Calculated properties

At the PBEsol+DMFT level, Ge₃Mn₂Si [No. 38] (remark: not the ground state) shows a largest paramagnetic-state d-shell local moment at long times of 1.104 Bohr magnetons, a largest instantaneous d-shell moment m_inst of 2.124 Bohr magnetons and a quasi-particle mass in units of the bare band mass of 3.306.
According to PBEsol+DMFT, a (110)-oriented slab of Ti₃W₂Zn (about 9 Å thick, with Hf for the outermost Ti) has a largest paramagnetic-state d-shell local moment at long times of 0.100 Bohr magnetons, a largest instantaneous d-shell moment m_inst of 1.629 Bohr magnetons and a quasi-particle mass in units of the bare band mass of 1.038.
According to PBEsol+DMFT, CoLaNiP₂(100) [No. 119] (3.8 Å film) has a largest paramagnetic-state d-shell local moment at long times of 0.168 Bohr magnetons, a largest instantaneous d-shell moment m_inst of 1.381 Bohr magnetons and a quasi-particle mass in units of the bare band mass of 1.238.
At the PBEsol+DMFT level, the (10-11) surface of HfTi6Sn4 [R-3m] (4.8 Å film) shows a largest paramagnetic-state d-shell local moment at long times of 0.260 Bohr magnetons, a largest instantaneous d-shell moment m_inst of 1.683 Bohr magnetons and a quasi-particle mass in units of the bare band mass of 1.211.
At the PBEsol+DMFT level, HfMn₄Ti [No. 216] shows a largest paramagnetic-state d-shell local moment at long times of 0.868 Bohr magnetons and a largest instantaneous d-shell moment m_inst of 2.218 Bohr magnetons.
According to PBEsol+DMFT, a neutral phosphorus vacancy (Vac_P) in CrF₂O₈P₂V [No. 2] (28-atom cell) has a largest paramagnetic-state d-shell local moment at long times of 1.068 Bohr magnetons and a largest instantaneous d-shell moment m_inst of 1.821 Bohr magnetons.
According to PBEsol+DMFT, Ni₅S₂Si [No. 139] has a largest paramagnetic-state d-shell local moment at long times of 0.096 Bohr magnetons, a largest instantaneous d-shell moment m_inst of 1.033 Bohr magnetons and a quasi-particle mass in units of the bare band mass of 1.328.
At the PBEsol+DMFT level, AsHf₈Ni₄P₃ [No. 8] shows a largest paramagnetic-state d-shell local moment at long times of 0.067 Bohr magnetons, a largest instantaneous d-shell moment m_inst of 1.052 Bohr magnetons and a quasi-particle mass in units of the bare band mass of 1.074.
At the PBEsol+DMFT level, NiO₃Sn [No. 161] shows a largest paramagnetic-state d-shell local moment at long times of 1.880 Bohr magnetons and a largest instantaneous d-shell moment m_inst of 1.913 Bohr magnetons.
At the PBEsol+DMFT level, Co₂HfSc(110) [No. 123] (6.6 Å film) shows a largest paramagnetic-state d-shell local moment at long times of 0.264 Bohr magnetons, a largest instantaneous d-shell moment m_inst of 1.460 Bohr magnetons and a quasi-particle mass in units of the bare band mass of 1.369.
According to PBEsol+DMFT, NbO₄Ti(110) [No. 109] (7.1 Å film) has a largest paramagnetic-state d-shell local moment at long times of 0.260 Bohr magnetons, a largest instantaneous d-shell moment m_inst of 1.442 Bohr magnetons and a quasi-particle mass in units of the bare band mass of 1.194.
According to PBEsol+DMFT, an arsenic-on-nitrogen substitution (As_N) (site 6 of 7) in Cr₃Hf₂N₇Ti₂ [No. 160] (14.3% As) has a largest paramagnetic-state d-shell local moment at long times of 2.194 Bohr magnetons and a largest instantaneous d-shell moment m_inst of 2.617 Bohr magnetons.
According to PBEsol+DMFT, a zinc-on-gallium substitution (Zn_Ga) in GaMn₂Ta [No. 123] (1 in 8) has a largest paramagnetic-state d-shell local moment at long times of 1.274 Bohr magnetons and a largest instantaneous d-shell moment m_inst of 2.276 Bohr magnetons.
At the PBEsol+DMFT level, Cl₆CrNaTl₂ [No. 164] shows a largest paramagnetic-state d-shell local moment at long times of 3.054 Bohr magnetons and a largest instantaneous d-shell moment m_inst of 3.213 Bohr magnetons.
According to PBEsol+DMFT, Se₄Sn₂Te₂Ti [No. 12] has a largest paramagnetic-state d-shell local moment at long times of 0.159 Bohr magnetons, a largest instantaneous d-shell moment m_inst of 1.489 Bohr magnetons and a quasi-particle mass in units of the bare band mass of 1.052.
At the PBEsol+DMFT level, Co₃Ta(100) [No. 139] (3.6 Å film) shows a largest paramagnetic-state d-shell local moment at long times of 0.709 Bohr magnetons, a largest instantaneous d-shell moment m_inst of 1.574 Bohr magnetons and a quasi-particle mass in units of the bare band mass of 2.271.
At the PBEsol+DMFT level, a tungsten-on-manganese substitution (W_Mn) in full-Heusler Co₂GeMn (1 in 8) shows a largest paramagnetic-state d-shell local moment at long times of 3.397 Bohr magnetons and a largest instantaneous d-shell moment m_inst of 3.577 Bohr magnetons.
At the PBEsol+DMFT level, a vanadium-on-nickel substitution in perovskite LaNiO₃ [No. 167] (25% V) shows a largest paramagnetic-state d-shell local moment at long times of 1.628 Bohr magnetons and a largest instantaneous d-shell moment m_inst of 1.777 Bohr magnetons.
According to PBEsol+DMFT, CoCuSe₄Sn [No. 74] has a largest paramagnetic-state d-shell local moment at long times of 0.146 Bohr magnetons and a largest instantaneous d-shell moment m_inst of 1.344 Bohr magnetons.
At the PBEsol+DMFT level, B2 MnNi [No. 221] shows a largest paramagnetic-state d-shell local moment at long times of 3.537 Bohr magnetons and a largest instantaneous d-shell moment m_inst of 3.688 Bohr magnetons.
At the PBEsol+DMFT level, Cl₆Mn₂Pb [No. 162] shows a largest paramagnetic-state d-shell local moment at long times of 4.871 Bohr magnetons and a largest instantaneous d-shell moment m_inst of 4.883 Bohr magnetons.
According to PBEsol+DMFT, a gallium-on-silicon substitution (Ga_Si) in CoPdSi [No. 129] (1 in 8) has a largest paramagnetic-state d-shell local moment at long times of 0.528 Bohr magnetons and a largest instantaneous d-shell moment m_inst of 1.448 Bohr magnetons.
At the PBEsol+DMFT level, Fe₅Ir(101) [No. 123] (10.7 Å film) shows a largest paramagnetic-state d-shell local moment at long times of 2.751 Bohr magnetons and a largest instantaneous d-shell moment m_inst of 2.906 Bohr magnetons.
According to PBEsol+DMFT, Mg₄O₅V [No. 87] (remark: not the ground state) has a largest paramagnetic-state d-shell local moment at long times of 2.921 Bohr magnetons and a largest instantaneous d-shell moment m_inst of 2.993 Bohr magnetons.